Calculated properties

rev-vdW-DF2 run on InB7N8 in Cmm2, at 8 GPa (remark: doubtful) finished: hole mass (harmonic mean over directions) = 0.714 m_e
PBEsol run on Pb3HfTiO7 in I4mm finished: hole mass (harmonic mean over directions) = 0.621 m_e
GLLB-SC run on PbHgSe2 in P3m1 finished: hole mass (harmonic mean over directions) = 0.590 m_e
MS2 run on Pb2SnI6 in P3m1, (0001) in-plane biaxial strain of +3% finished: hole mass (harmonic mean over directions) = 1.880 m_e
rev-vdW-DF2 run on Li2P3 in C2/m finished: hole mass (harmonic mean over directions) = 0.776 m_e
PBEsol run on Rb3BrI2 in P4/mmm finished: hole mass (harmonic mean over directions) = 0.899 m_e, shear modulus (Hill average) = 7.81 GPa, Young's modulus (Hill average) = 19.89 GPa, elastic constant C11 = 32.46 GPa, elastic constant C12 = 5.49 GPa
PBEsol run on Mg3ZnO4 in C2/m finished: hole mass (harmonic mean over directions) = 1.191 m_e
PBEsol run on Cs2Pb2ClBr5 in Fmm2, (010) in-plane biaxial strain of -0.8% finished: hole mass (harmonic mean over directions) = 0.224 m_e, energy relative to the unstrained cell = 0.619 meV/atom, mean in-plane stress, positive in tension = -0.315 GPa
BLYP run on gamma-silicon nitride in Fd-3m, (110) in-plane biaxial strain of +1.6% finished: hole mass (harmonic mean over directions) = 0.744 m_e
mBJ run on NaLaSn2O6 in Fm-3m (remark: doubtful) finished: hole mass (harmonic mean over directions) = 1.317 m_e
rev-vdW-DF2 run on Sc2InGaO6 in P-3m1 finished: hole mass (harmonic mean over directions) = 0.708 m_e
PBEsol run on YCu2InO4 in C2/m, on the lattice of ScCu2InO4 (remark: doubtful) finished: hole mass (harmonic mean over directions) = 3.123 m_e